First-principles data

According to r²SCAN+SOC, Au5Zn4Al in P4/mmm has a formation energy of -0.25 eV/atom.
According to r2SCAN, Pd<sub>4</sub>Ni<sub>4</sub>Si<sub>3</sub>Ge in I4mm has a formation energy of -0.60 eV/atom.
As measured, CdSiAs2 (I-42d) has a formation enthalpy of -74.5 kJ/mol, or -0.193 eV/atom. According to r2SCAN, chalcopyrite CdSiAs<sub>2</sub> in I-42d has a formation energy of -0.21 eV/atom.
At the PBEsol+D3 level, monoclinic AgSeO₂F in P2₁/m (remark: doubtful: it includes the strain energy of another functional's geometry) shows a formation energy of -0.78 eV/atom.